Computed values

## reaction C2H5* + O* → C2H4* + OH* on the Ru(10-11) surface
optB88-vdW//rev-vdW-DF2 results
remark: not checked against measurements
ΔrE for separately adsorbed species: 0.14 eV

## O-covered Mo(110) (0.50 ML, threefold sites, 2×1), Si atom (in SiH3; bonded to 3 H, and to O of the surface) of reacted SiH4 (split into SiH3 (on O) and H (on Mo)), adsorbate coverage of 0.89 per nm²
r2SCAN ΔSCF on r2SCAN+rVV10 geometries results
remark: not checked against measurements; other products may be lower
silicon 2p3/2 core-electron binding energy shift (ΔCEBE) from Si bonded to 4 H in gaseous SiH4, after addition of the work function of the surface without adsorbate: -0.65 eV
Si 2p3/2 BE shift due to initial-state effects, relative to Si with bonds to 4 H in SiH4 vapor, with the adsorbate-free surface's WF added: 1.54 eV
core-hole screening part of ΔEB(Si 2p3/2) relative to Si coordinated by 4 H in SiH4(g), with the adsorbate-free work function Φ added: -2.19 eV

## pristine TiN(100), reaction [C4H9S]* + Ru(tmm)(CO)3 → [C4H9S]Ru(tmm)(CO)2* + CO (Ru(tmm)(CO)3 = tricarbonyl(trimethylenemethane)ruthenium) at a full inhibitor layer of butanethiol (bound by BuSH → C4H9S* + ½ H2; 5.6 per nm²), simulation cell cross-section 1.78 nm²
rev-vdW-DF2//r2SCAN+rVV10 results
remark: not checked against measurements; from a constrained structure, not a true saddle; its electronic state is in doubt; the reference layer relaxed to a lower form
ΔE‡ (from the adsorbed state): 5.33 eV

## the transition state in the aqueous cleavage of the Si-N bond of Si(OH)-NH at a corner of the cage Si4(NH)6, whose other corners bear H (a cluster model of silicon nitride) by water, 3 further explicit waters, in pure water, direct path with no adduct; at this point: Si-O forms and Si-N breaks
ωB97M-V/SMD//B3LYP-D4 results
Wiberg index of the scissile Si–N bond to the leaving group: 0.28
IAO charge on the central Si atom: 1.73 e
IAO-derived partial atomic charge on the N being displaced: -0.97 e
Wiberg bond order (WBO) of the forming silicon–oxygen bond: 0.36

## amorphous InGaZnO4 of low density (4.75 g/cm³), O atom (neighbours Ga at 1.85 Å (which has 5 O), Zn at 1.88 Å (4 O), In at 2.09 Å (5 O); 2.77 Å from the defect) at an O vacancy holding one H (charge -1; as H on metal; the missing O was bonded to 2 In and 1 Ga; nearest metals Ga at 1.9 Å, In at 2.0 Å, In at 2.2 Å, Zn at 3.3 Å and Zn at 3.4 Å)
LAK ΔSCF on r2SCAN geometries results
remark: not checked against measurements; a learned potential made the glass; the structure isn't a minimum in HSE06; metals trap two of the electrons, and in HSE06 such forms are almost never as stable as charge +1; without the cell's charged background, about 0.2 eV higher per unit of positive charge
oxygen 1s core-level binding energy minus its mean value in the film without defects: -0.65 eV

## atomic Br adsorbed on Mo/Si-terminated tetragonal MoSi2(110)
optB88-vdW//rev-vdW-DF2 results
remark: the same calculation in rev-vdW-DF2 missed its lab check
energy of adsorption (negative = exothermic): -3.31 eV
ΔEf [HBr(g)/H2(g) reference]: -1.69 eV

## ZnMe2 adsorbed on Si0.5Ge0.5(100)-(2×1), with one H on each dimer atom, molecular adsorption, coverage 0.82 nm⁻²
r2SCAN+rVV10 results
remark: one random arrangement of the alloy; at best metastable, as a reacted form is lower in r2SCAN+rVV10
minimum nonbonded Zn(ads)···H(surf) distance: 2.41 Å

## gaseous Hf(NHMe)(OMe)3⁺, doublet, cation of: trimethoxo(methylamido)hafnium
ωB97X-D3(BJ) results
Hirshfeld atomic charge of Hf: 0.95 e
Hirshfeld charge on the methylamido ligand: 0.42 e
charge on each OCH3 ligand (Hirshfeld): -0.12 e
net Hirshfeld spin population at the Hf site: 0.02
Hirshfeld spin population on the methylamido ligand: 0.94
Hirshfeld spin on each OCH3 ligand: 0